{"formula": "cubic ErPdAs", "sg": "F-43m, #216", "xc": "DFT-PBEsol", "cell volume per atom [Å3/atom]": 20.7}